DFT results

Formula; Space group; System; Method; Remark; Surface energy [J m-2]
Fe₄ZrSi₂; P4₂/mnm; (001) surface, 5.5 Å thin film; HSE06 hybrid DFT; doubtful: it includes the strain energy of another functional's geometry; 2.00